Simulation summary

optB88-vdW//rev-vdW-DF2 gives Al(N(CH3)2)3 adsorbed on Al/Sc-terminated Al3Sc(111) precovered with 5.4 I per nm² (in-plane cell area 2.03 nm²) (remark: the same calculation in rev-vdW-DF2 missed its lab check on clean surfaces; the surface itself rearranges) an Ead (negative = bound) of -1.07 eV.
RPBE//rev-vdW-DF2 predicts that IrCl(CO)₃ adsorbed on the Ir(111) surface precovered with 15.5 × 10^14 Zn atoms/cm² (in-plane cell area 1.03 nm²) (remark: the same calculation in rev-vdW-DF2 missed its lab check on clean surfaces; it may split as it lands) has an Ead (negative = bound) of -0.06 eV.
RPBE//rev-vdW-DF2 gives adsorbed (CH₃)₃CNH₂ on Mo(110) with preadsorbed (CH₃)₃CN at 2.9 per nm² (in-plane cell area 1.75 nm²) (remark: the same calculation in rev-vdW-DF2 missed its lab check on clean surfaces) an Ead (negative = bound) of 1.40 eV.
rev-vdW-DF2 gives SiCl₂F₂ adsorbed on CsCl-type RuSi(110), Ru/Si termination, F precoverage 12.3 nm⁻² (in-plane cell area 0.97 nm²) (remark: this method missed its lab check on clean surfaces; the surface itself rearranges; the layer rearranges into a lower form than its reference; the layer has a lower arrangement that the search missed; may include a further rebuilding of the surface) an Ead (negative = bound) of -0.46 eV and a coverage-induced change in adsorption energy from the clean surface (positive if weaker) of -0.12 eV.
rev-vdW-DF2 gives H₂ on Ru(101̄5) with 1.2 p-cymene nm⁻² preadsorbed (1.69 nm² cell, cymene: p-cymene) (remark: this method missed its lab check on clean surfaces; an adsorbed state may be short-lived; it may split as it lands) an Ead (negative = bound) of -0.77 eV.
ωB97M-V//r²SCAN+rVV10 gives CH₄ adsorbate on Cl-modified α-cristobalite SiO₂(101) (Cl: 4.9 nm⁻²) (undissociated, 0.61 molecules/nm²) (remark: not checked against measurements) an energy of adsorption, negative when adsorption is favorable of -0.16 eV.
r²SCAN+rVV10//rev-vdW-DF2 predicts that Rh(acac)3 adsorbed on Rh(211) precovered with 1.1 acac per nm² (1.78 nm² cell, acac: acetylacetonate) (remark: the same calculation in rev-vdW-DF2 missed its lab check on clean surfaces; the slab's lower magnetic state isn't used) has an Ead (negative = bound) of -3.30 eV and a coverage-induced change in adsorption energy from the clean surface (positive if weaker) of 0.19 eV.
rev-vdW-DF2 gives CH₃ on the Si-terminated (101̄2) surface of NbSi₂ precovered with 16.3 F/nm² (in-plane cell area 1.53 nm²) (remark: this method missed its lab check on clean surfaces; the surface itself rearranges; the layer rearranges into a higher form than its reference, and a lower one may exist; the layer has a lower arrangement that the search missed; may include a further rebuilding of the surface) an Ead (negative = bound) of -2.25 eV and a coverage-induced change in adsorption energy from the clean surface (positive if weaker) of 0.30 eV.
r²SCAN+rVV10 gives Si(OEt)4 adsorbed on fluorinated β-Ga2O3(010), with 2.9 terminal F and 8.7 bridging F per nm² (coverage 0.73 per nm², intact) (remark: not checked against measurements; the surface is metastable, as it has a lower form) an energy of adsorption, negative when adsorption is favorable of -2.48 eV.
RPBE//rev-vdW-DF2 gives Ni(acac)2 adsorbed on Al/Ni-terminated NiAl(110) precovered with 4.9 C2H5 per nm² (1.64 nm² cell, acac: acetylacetonate) (remark: the same calculation in rev-vdW-DF2 missed its lab check on clean surfaces) an Ead (negative = bound) of 0.38 eV.
RPBE-D3//r²SCAN+rVV10 gives SiHMe3 adsorbed on bare wurtzite ZnO(10-10) (undissociated, 0.75 molecules/nm²) (remark: not checked against measurements; at best metastable, as a reacted form is lower in r2SCAN+rVV10) an energy of adsorption, negative when adsorption is favorable of -0.91 eV.
HSE06-D3//r²SCAN+rVV10 gives adsorbed ZrCl₄ on clean GaP(110) (undissociated, 0.80 molecules/nm²) (remark: the same calculation in r2SCAN+rVV10 missed its lab check) an energy of adsorption, negative when adsorption is favorable of -1.85 eV.